Calculated properties

At the SOGGA level, Sn3Br2I4 [No. 164] shows a hole mass (harmonic mean over directions) of 3.228 m_e.
According to GGA-PBEsol, MgPb4S3Se2 [No. 160] has a hole mass (harmonic mean over directions) of 0.790 m_e.
According to r²SCAN, SrHfO3 [No. 63] (-1% uniaxial strain along [100]) has a hole mass (harmonic mean over directions) of 2.389 m_e, an energy relative to the unstrained cell of 0.615 meV/atom and a uniaxial stress, positive in tension of -0.801 GPa.
According to r²SCAN, RbMg4P3 [R-3m] has a hole mass (harmonic mean over directions) of 0.470 m_e.
At the DFT-LDA level, HfO2 [Pbcn] (remark: doubtful) shows a hole mass (harmonic mean over directions) of 3.838 m_e.
According to HSE, TiGeO4 [No. 82] (+0.75% biaxial strain in the (001) plane) (remark: doubtful) has a hole mass (harmonic mean over directions) of 2.970 m_e.
According to r2SCAN+rVV10, C16H28N2O2Hg [No. 5] has a hole mass (harmonic mean over directions) of 4.551 m_e.
According to r²SCAN, PbMg5S4Se2 [No. 156] (remark: doubtful) has a hole mass (harmonic mean over directions) of 3.237 m_e.
According to LAK, monoclinic InTaO4 (-3% uniaxial strain along [100], other dimensions held) (remark: doubtful) has a hole mass (harmonic mean over directions) of 2.147 m_e.
According to r²SCAN, La2YBiO4Te2 [Amm2] (-3% uniaxial strain along [010]) has a hole mass (harmonic mean over directions) of 0.599 m_e, an energy relative to the unstrained cell of 8.401 meV/atom and a uniaxial stress, positive in tension of -4.184 GPa.
According to MGGAC, C20H17ClN2O4 [No. 1] (at 8 GPa) (remark: doubtful) has a hole mass (harmonic mean over directions) of 2.168 m_e.
According to GGA-PBEsol, MgBeSi2As4 [No. 82] has a hole mass (harmonic mean over directions) of 0.251 m_e.